First-principles data

Formula & System & Theory & Remark & Tensile (+) or compressive (−) surface stress along the cell's 5.09 Å axis [N/m] & Transverse surface stress (90° to the 5.09 Å cell axis, tensile > 0) [N/m] & Absolute shear surface stress along the 5.09 Å lattice vector [N/m] \\
\hline
M-phase (P21/c) HfO₂ (001) film with 8 layers of metal ions and vacuum on both sides & 2 × (O → 2 F) per face per cell, cell area 26 Å² & r2SCAN+rVV10 & not checked against measurements & -0.77 & -0.30 & 1.40 \\